DFT results

We ran SevenNet-l3i5 (machine-learned potential) on Zr$_{3}$C (P6$_{3}$22, #182) and found that its V/N is 19.3 Å³/atom.